ZrO2 (P42/nmc), C on O's site / r2SCAN with HSE06 band edges (remark: a further charge may be stable) / highest stable charge: 6 e / lowest stable charge: -2 e
bare (001) surface of monoclinic HfO2, etch step CH2F2(g) → CH2F (on 1 Hf and 1 O) + F (on 2 Hf) (CH2F2 breaking its C-F bond), cell area 1.06 nm² / rev-vdW-DF2//r2SCAN+rVV10 (remark: not checked against measurements; the surface is metastable, as it has a lower form) / adsorption energy before reaction (negative if bound): -0.61 eV / reaction energy (from the separated reactants to the product): -3.05 eV
gaseous SiCl4(PMe3)⁺, doublet, in loosely held pieces, cation of: tetrachloro(trimethylphosphine)silicon / ωB97X-D3(BJ) / shortest Si-Cl distance: 1.989 Å / Si-P distance: 3.499 Å
amorphous indium gallium zinc oxide with an atomic ratio of In:Ga:Zn = 2:1:1, O atom (bonded to 2 In and 2 Zn; 3.95 Å from the defect) at an O vacancy (charge 0; the missing O was bonded to 2 In and 1 Ga; nearest metals Ga at 1.6 Å, In at 1.9 Å, In at 2.6 Å, Zn at 2.7 Å and Zn at 2.9 Å) / r²SCAN (remark: not checked against measurements; a learned potential made the glass; with the core hole its sign may differ) / initial-state O 1s binding-energy shift (relative to its element's mean in the defect-free film): -0.34 eV / initial-state O 1s binding-energy shift (relative to the same atom without the defect): 0.10 eV
amorphous In-Ga-Zn oxide (In:Ga:Zn = 1:1:4), O atom (neighbours Zn at 1.97 Å (which has 3 O), Ga at 1.97 Å (5 O), Zn at 2.03 Å (4 O), In at 2.19 Å (6 O); 2.66 Å from the defect) at an O vacancy holding one H (charge -1; as H on metal; the missing O was bonded to 1 Ga and 2 Zn; nearest metals Zn at 1.6 Å, Zn at 1.7 Å, Zn at 2.1 Å, Zn at 2.2 Å and Zn at 3.3 Å) / LAK ΔSCF on r2SCAN geometries (remark: not checked against measurements; a learned potential made the glass; it may ionize in a larger cell; metals trap two of the electrons, and in HSE06 such forms are almost never as stable as charge +1; includes a lasting rearrangement of the glass; without the cell's charged background, about 0.2 eV higher per unit of positive charge) / core-level O 1s binding-energy shift (relative to its element's mean in the defect-free film): -0.23 eV
zinc replacing one aluminum atom in the outermost layer of the (111) surface of Al3Sc terminated by aluminum and scandium / rev-vdW-DF2 / height of Zn above the clean surface's top atoms: -0.20 Å / displacement of Zn from the lattice site: 0.21 Å / distance from Zn to the nearest Al: 2.82 Å / distance from Zn to the nearest Sc: 2.90 Å / Bader charge of Zn: -0.62 e / largest displacement of a host atom: 0.05 Å
an isolated pair of neutral Sc atoms, lowest electronic state found, relative to the separate atoms / scalar-relativistic ωB97M-V (remark: not checked against measurements) / interaction energy (1.1 Å apart): 52.31 eV / interaction energy (1.2 Å apart): 34.78 eV / interaction energy (1.3 Å apart): 23.01 eV / interaction energy (1.4 Å apart): 14.84 eV / interaction energy (1.5 Å apart): 9.383 eV / interaction energy (1.6 Å apart): 5.721 eV
polar orthorhombic (Pca21) Hf0.5Zr0.5O2 with Ce on 12.5% of the cation sites, (111) film at 0% biaxial strain, one quasi-random Hf14Zr14Ce4O64 cell, single domain, axis 1 the long one and 3 along the polarization as counted from fluorite / r²SCAN (remark: not checked against measurements) / elastic constant C44: 83 GPa / elastic constant C55: 76 GPa / elastic constant C66: 112 GPa
α-MoB, relaxed using the r2SCAN functional / PBEsol + Boltzmann transport with a constant mean free path (remark: the same calculation in r2SCAN missed its lab check) / ordinary weak-field Hall coefficient at 295 K (negative if electron-like) (field along a): -1.57 ×10⁻¹⁰ m³/C / ordinary weak-field Hall coefficient at 295 K (negative if electron-like) (field along c): -0.829 ×10⁻¹⁰ m³/C / ordinary weak-field Hall coefficient at 295 K (negative if electron-like) (averaged over directions): -1.32 ×10⁻¹⁰ m³/C
Li-Al co-doped wurtzite ZnO with 8.33% Li and 8.33% Al on the cation sites, unstressed single-domain crystal, disorder represented by a single Zn40Li4Al4O48 quasirandom cell / LDA (remark: not checked against measurements) / elastic constant C11: 207 GPa / elastic constant C12: 123 GPa / elastic constant C13: 107 GPa / elastic constant C33: 206 GPa / elastic constant C44: 38 GPa
TiO2 in the rutile structure, (111) film strained 50% of the way to the lattice of SnO2, space group Cc, the ideal rutile cell's axes a ≤ b / LDA (remark: not checked against measurements; undoped rutile TiO2 comes out much too soft) / mean polar displacement of Ti along a: 0.035 Å / mean polar displacement of Ti along b: 0.035 Å / mean polar displacement of Ti along c: 0.052 Å
diamond cubic Si (Fd-3m), interstitial Ta / DD-RSH-CAM (remark: a lower state may be missing; a charge may not be stable; this method missed its lab check) / highest stable charge: 2 e
acetylacetone (enol) adsorbed on fluorinated β-Ga2O3(010), with 2.9 terminal F and 8.7 bridging F per nm², undissociated, 0.73 molecules/nm² / ωB97M-V//r2SCAN+rVV10 (remark: not checked against measurements; the surface is metastable, as it has a lower form) / adsorption energy (negative if bound): -2.06 eV
formation of cyclo[CCHCHCHCHCH]* and H* from C6H6* on the (110) surface of W / RPBE//rev-vdW-DF2 (remark: not checked against measurements) / reaction energy (each species adsorbed separately): -0.03 eV
gas-phase reaction HfCl3(NHiPr) → HfHCl3 + HN=CMe2 / PBE0-D3(BJ) (remark: not checked against measurements; the saddle lies below the separated products) / activation enthalpy at 298 K (one step): 152.6 kJ/mol / activation entropy at 298 K and 1 bar (one step): -9 J/(mol K)
MoO2I⁺ formation from gas-phase MoO2I2 (e⁻ + MoO2I2 → MoO2I⁺ + I + 2e⁻) / PBE0-D3(BJ)//ωB97X-D3(BJ) (remark: not checked against measurements) / thermochemical threshold energy at 0 K: 11.90 eV
reaction 3 Al(CH3)3(g) + NiCl2(g) → NiAl(s) + 2 Al(CH3)2Cl(g) + 5 CH3(g) / ωB97M(2) with measured sublimation enthalpies and rev-vdW-DF2's formation energy of the solid (remark: the same calculation in ωB97M-V missed its lab check) / reaction enthalpy at 298 K: 4.01 eV
β-Si3N4, Os_Si center, total spin moment of 1 μB in the -1 charge state and 0 μB in the -2 charge state, with a metastable structure in the -1 charge state / HSE06 (remark: one charge is never the lowest (negative U); the spin is unsure; such values missed their lab check) / relaxation energy (charge -1, from the geometry of charge -2): 0.76 eV / Huang Rhys factor (charge -1, from the geometry of charge -2): 20 / effective phonon energy (charge -1, along the -1/-2 configuration coordinate): 29 meV / relaxation energy (charge -2, from the geometry of charge -1): 0.81 eV / Huang Rhys factor (charge -2, from the geometry of charge -1): 22 / effective phonon energy (charge -2, along the -1/-2 configuration coordinate): 30 meV
AlMe2Cl adsorbed on bare ZrN(100), coverage 0.73 per nm², intact / r2SCAN+rVV10 / deformation energy of the surface: 0.24 eV / deformation energy of the adsorbate: 0.94 eV / interaction energy of the deformed adsorbate and surface: -4.10 eV / nonlocal dispersion term of the adsorption energy: -0.47 eV
freestanding (-111)-oriented monoclinic Hf0.5Zr0.5O2 (P21/c) thin film with a thickness of 5 cation layers, alternating Hf/Zr layers, NH substituted for O at 2 site(s) per 44 Å² cell on each side / r2SCAN+rVV10 (remark: not checked against measurements) / mean cation Bader charge in cation layer 1 (counted from the surface, mean of both faces): 2.59 e / mean cation Bader charge in cation layer 2 (counted from the surface, mean of both faces): 2.66 e / mean cation Bader charge in cation layer 3 (counted from the surface, mean of both faces): 2.66 e
RuSi (Pm-3m, no. 221), Ru–vacancy pair on the Si sublattice / r²SCAN (remark: not checked against measurements; uses lower magnetic states in which it wasn't relaxed) / migration volume: 3.1 Å³ / Vineyard attempt frequency: 6.4 THz / magnitude of the saddle's imaginary frequency: 2.9 THz
ZnInGaO4 (R3m), B on Zn's site, ordered model, charge +1, no free-carrier scattering, 1e20 defects/cm³ / HSE06 (partly with r2SCAN force constants) + T-matrix and Boltzmann transport (remark: the same calculation in r2SCAN missed its lab check on dopants that give free carriers; the real, disordered material conducts heat much less well) / mean phonon-defect scattering rate from the mass change alone (0.5 THz): 0.0033 ns⁻¹ / mean phonon-defect scattering rate from the mass change alone (1 THz): 0.052 ns⁻¹ / mean phonon-defect scattering rate from the mass change alone (1.5 THz): 0.25 ns⁻¹ / mean phonon-defect scattering rate from the mass change alone (2 THz): 0.83 ns⁻¹ / mean phonon-defect scattering rate from the mass change alone (3 THz): 8.4 ns⁻¹ / mean phonon-defect scattering rate from the mass change alone (4 THz): 24 ns⁻¹
H-covered Ge(111), reaction Cl(g) + H* → HCl(g) (abstraction by a radical) at a surface Ge atom, 1.25 nm² cell / RPBE//r2SCAN+rVV10 (remark: r2SCAN+rVV10 missed its lab check on barriers) / activation barrier (from the adsorbed state): 0.31 eV / transition-state energy (relative to the separated reactants): -1.12 eV / reverse barrier (from the adsorbed products): 0.73 eV
N_O in a-In2O3, O site, d(O–In) = 2.12, 2.13, 2.26, 2.36 Å in the pristine structure / HSE06 (relaxed in HSE06) (remark: a learned potential made the glass; not checked against measurements, and a related check on crystals missed; one site in one model) / transition level above valence band (+1/-1): 1.45 eV
Ta2Si (I4/mcm, no. 140), jump of one matrix silicon atom into an adjacent vacant silicon site, 2.53 Å hop along (0, 0, 0.5) in fractional coordinates / RPBE (remark: not checked against measurements) / energy barrier: 1.28 eV
adsorbate-free Rh (111) facet, Si atom (in SiH; bonded to H, and to 3 Rh of the surface) of reacted SiH4 (split into SiH (on Rh) and 3 × H (on Rh)), areal coverage of 1.01 per square nanometer / r2SCAN+rVV10 (remark: other products may be lower) / bond length Si-H: 1.49 Å / bond length Si-Rh (to the surface): 2.28 Å / height above the adsorbate-free surface's top heavy atom: 1.7 Å
AlHCl2(ads) → AlHCl(ads) + Cl(ads) on Al3Ta(110) / non-spin-polarized r2SCAN+rVV10//rev-vdW-DF2 in VASP (remark: the same calculation in rev-vdW-DF2 missed its lab check; these minima needn't be the lowest) / forward barrier from the local minimum just before the transition state: 0.606 eV / reverse barrier from the local minimum just after the transition state: 0.013 eV
dissociative attachment process e + ZnFI → F⁻ + ZnI in the gas phase / CCSD(T)//ωB97X-D3(BJ) (remark: not checked against measurements) / thermochemical threshold energy at 0 K: 1.86 eV
the gas-phase dissociation RuO2H⁺ (rearranged) → Ru(O)H + O⁺ / ωB97M-V//ωB97X-D3(BJ) (remark: not checked against measurements; unsure, as CCSD(T) disagrees) / dissociation energy at 0 K: 9.99 eV
zinc-blende InP (F-43m), Nb on In's site, charge +2, no free-carrier scattering, 1e20 defects/cm³ / r2SCAN + T-matrix and Boltzmann transport (remark: this method missed its lab check on dopants that give free carriers; the defect's scattering is probably a little low) / lattice thermal conductivity at 200 K: 34.1 W/(m K) / lattice thermal conductivity at 400 K: 20.0 W/(m K) / lattice thermal conductivity at 600 K: 14.2 W/(m K)
[VO3(OH)]²⁻ dissolved in water, tetrahedral geometry, singlet state / B3LYP-D4/C-PCM with no outer waters / highest harmonic wavenumber: 3797 cm-1
neutral C atom interacting with a neutral I atom in vacuum, for the lowest-energy unrestricted determinant found / scalar-relativistic r2SCAN / expectation value of S² (0.5 Å apart): 3.75 / expectation value of S² (0.6 Å apart): 3.75 / expectation value of S² (0.7 Å apart): 0.76 / expectation value of S² (0.8 Å apart): 3.76 / expectation value of S² (0.9 Å apart): 3.76 / expectation value of S² (1 Å apart): 3.76